formula  symmetry  case  method  remark  result
Si-H/NH-terminated β-Si3N4(0001) (6.0 and 6.0 nm⁻², respectively)  -  reaction Si-H* + SiMe3(NMe2) → Si-SiMe3* + HNMe2 (SiMe3(NMe2) = (dimethylamino)trimethylsilane), slab cell with a surface area of 1.50 nm²  HSE06-D3(BJ)//r2SCAN+rVV10  not checked against measurements  reaction energy before product desorption, relative to the separated reactants -0.18 eV; reaction energy to the fully separated products, referenced to the separated reactants 0.31 eV; desorption energy of the gaseous by-product 0.49 eV
In-Ga-Zn oxide (amorphous, 1:1:2 metal atomic ratio)  -  hydroxyl's O at interstitial H (charge +1)  r2SCAN with a full core hole  such values missed their lab check; a learned potential made the glass; some sites include a lasting rearrangement of the glass  O K-edge XANES centroid over 528–548 eV, mean of the 4 sites coordinated to 2 In and 1 Zn, with 1 eV broadening and energies calibrated to the measured ZnO peak 539.13 eV; O K-edge XANES centroid over 528–548 eV, mean of the 3 sites coordinated to 1 In and 2 Zn, with 1 eV broadening and energies calibrated to the measured ZnO peak 539.28 eV; avg. O K-edge XAS ΔE_onset (16 sites, ref. same atom without defect) 1.87 eV; O K-edge XANES onset shift vs. the same atom without the defect (min of 16 sites) 1.46 eV; shift in the O K-edge onset energy relative to the same atom in the defect-free structure, highest value among 16 sites 2.24 eV; 1σ(ΔE_onset) for O K-edge absorption over 16 sites 0.26 eV
XeF2 adsorbed on amorphous SiO2 with 4.1 OH per nm²  -  coverage 0.69 per nm², reacted: split into XeF (on O) and F (on Si), 1 Xe-F bond opened  HSE06-D3//r2SCAN+rVV10  the same calculation in r2SCAN+rVV10 missed its lab check; one small patch, and a learned potential made the glass; the surface is metastable, as it has a lower form; other products may be lower  E_ads for reactive adsorption from the gas phase (negative if exothermic) -1.07 eV
dissociation of adsorbed H2 into 2 adsorbed H atoms on Rh(211)  -  -  optB88-vdW//rev-vdW-DF2  the same calculation in rev-vdW-DF2 missed its lab check; it probably has a faster way to split  reaction barrier measured from the adsorbed reactant 0.03 eV; saddle-point energy with respect to the gaseous reactant -0.50 eV
a-InZnO (In:Zn = 1:1)  -  O atom (bonded to 2 In and 2 Zn; 3.40 Å from the defect) at interstitial H (charge -1; as a hydroxyl; nearest metals Zn at 2.4 Å, Zn at 2.6 Å, Zn at 2.7 Å, Zn at 2.7 Å and Zn at 2.9 Å)  HSE06 on r2SCAN geometries  such values missed their lab check; a learned potential made the glass; it may ionize in a larger cell; metals trap two of the electrons, and in HSE06 such forms are almost never as stable as charge +1; includes a lasting rearrangement of the glass; the sign means little, as η is near 1  ¹⁷O quadrupole coupling C_Q (eQV_zz/h) 2.66 MHz
Hf(OMe)4 adsorbed on bare Cu(111)  -  molecular adsorption, coverage 1.14 nm⁻²  rev-vdW-DF2  the same calculation in r2SCAN+rVV10 missed its lab check; counts from the monomer, though the vapour can be largely dimers  E_ads (negative for stable adsorption) -0.96 eV
dissociation of gaseous SiH3(NCO) into SiH3 and NCO  -  -  CCSD(T)//ωB97X-D3(BJ)  not checked against measurements  bond cleavage energy at 0 K 4.96 eV
ion-pair production in the gas phase (e + MoF2Cl3 → MoFCl3⁺ + F⁻ + e)  -  -  CCSD(T)//ωB97X-D3(BJ)  not checked against measurements; some of this molecule's thresholds have a large triples correction  thermodynamic energy threshold E_thr at 0 K 9.14 eV
the reaction MoO2Br2* → MoO2Br* + Br* on Si-terminated hexagonal MoSi2(10-11)  -  -  harmonic transition-state theory on RPBE//rev-vdW-DF2  -  log10 of the forward rate coefficient in s⁻¹ at 200 °C 12.6; log10 of the forward rate coefficient in s⁻¹ at 300 °C 12.6; log10 of the forward rate coefficient in s⁻¹ at 400 °C 12.5; log10 of the reaction probability per incident gas molecule at 300 °C 0.0
the gas-phase ion-pair formation e⁻ + Ir(hfac)(cod) → Ir(cod)⁺ + hfac⁻ + e⁻  -  cod: 1,5-cyclooctadiene, hfac: hexafluoroacetylacetonato  PBE0-D3(BJ)//ωB97X-D3(BJ)  not checked against measurements  thermodynamic energy threshold E_thr at 0 K 7.19 eV
the gas-phase ion-pair formation e⁻ + BHI2 → BHI⁺ + I⁻ + e⁻  -  -  PBE0-D3(BJ)//ωB97X-D3(BJ)  not checked against measurements  thermodynamic energy threshold E_thr at 0 K 8.00 eV
zinc blende GaSb  No. 216  C at an interstitial site  DD-RSH-CAM  an unsure finite-size correction; a lower state may be missing; spin-orbit coupling matters here, and is left out; a charge may not be stable; not converged with the cell's size; this method missed its lab check  transition level ε(0/+) measured from the VBM 0.03 eV; donor ionization energy (0/+) 0.98 eV